Simulation summary

We ran PBEsol ΔSCF on r2SCAN+rVV10 geometries on a Si atom (in H2ISi; bonded to 2 H and I, and to Ge of the surface) of reacted SiH2I2 (split into H2ISi (on Ge) and I (on Si)) on Si0.5Ge0.5(100) with OH and H coadsorbed at the Si and Ge sites, respectively, of every dimer, on alternate sides of the row (surface coverage 0.82 nm⁻²) (remark: its lab check passed, but had no case like this; one random arrangement of the alloy; other products may be lower) and found that its Si 2p3/2 core ionization energy (relative to the vacuum level of the surface with no adsorbate, calibrated using one experimental peak) is 105.19 eV and its Si 2p3/2 binding energy shift relative to the substrate peak is 1.43 eV.